First-principles data

compound  symmetry  method  result
InAs3  R-3m  r2SCAN  ε″ (interband, 0.5 eV) 4.9; ε″ (interband, 0.75 eV) 8.0; ε″ (interband, 1 eV) 5.2; ε″ (interband, 1.25 eV) 5.6; ε″ (interband, 1.5 eV) 14; ε″ (interband, 2 eV) 25
CoMnFeO4  P4122, #91  r2SCAN+U  effective mass of conduction electrons within the a–b plane 1.1 m0; electron effective mass along [001] 3.6 m0
LiMg3(PO4)(P2O7)  Pnma, #62  r2SCAN  conduction-band effective mass along b 0.47 m0; electron effective mass along the a axis 0.51 m0; electron effective mass along [001] 0.53 m0
GdErCl6  C2, #5  r2SCAN+rVV10  total magnetic moment without the Er 4f contribution 7 μB per formula unit; magnetization excluding the Er 4f moments 0.34 T
La4CuSe3  P2/c, #13  r2SCAN+rVV10  calculated band gap 0.00 eV
Zr6MnCu  I4/mmm, #139  r2SCAN  reflectance at a wavelength of 450 nm 55 %; reflectance at a wavelength of 550 nm 57 %; reflectance at a wavelength of 633 nm 63 %; reflectance at a wavelength of 650 nm 64 %
HgZnTe2  Pna21, #33  r2SCAN+rVV10  G 18.2 GPa; Young's modulus 48.3 GPa; Poisson's coefficient ν 0.33; ρ 6.94 g/cm³; hydrostatic bulk modulus 47.3 GPa; universal anisotropy index A^U 0.32
Ba5Pd2O9  P321, #150  r2SCAN  mean net atomic charge of Ba from Bader analysis 1.55 e; mean net atomic charge of Pd from Bader analysis 1.35 e; mean net atomic charge of O from Bader analysis -1.16 e
Ba2Mg6PdZn  Fm-3m  r2SCAN  volume per atom 28.2 Å^3/atom
CaCoAgGe  P4/nmm  r2SCAN  ωp 4.13 eV; rms electron group velocity at EF 5.00 ×10⁵ m/s; ρλ 15.8 ×10⁻¹⁶ Ω m²; smallest intraband plasma frequency 3.39 eV; maximum Drude plasma frequency 4.46 eV; ρλ product along the best axis 14.0 ×10⁻¹⁶ Ω m²
LaScO3 (lanthanum scandium oxide)  I4/mcm, #140  r2SCAN  effective mass of conduction electrons within the a–b plane 0.71 m0; electron effective mass along [001] 1.3 m0
MnRh4Zn2Ge  P4/mmm  r2SCAN  resistivity–mean free path product along the worst axis 15.4 ×10⁻¹⁶ Ω m²